DFT results

crystal & case & method & remark & core-level Zr 3d5/2 binding-energy shift (relative to the substrate's own line) [eV] \\
\hline
hydroxylated monoclinic ZrO2(-111), with 4.5 bridging OH per nm² & surface Zr atom (bonded to 6 O, and to N of the adsorbate; 1.6 Å below the adsorbate-free surface's top heavy atom) beside intact adsorbed N2H4, coverage 0.75 per nm² & HSE06 ΔSCF on r²SCAN+rVV10 geometries & its lab check passed, but had no case like this; less sure for a transition metal in a compound & -0.28 \\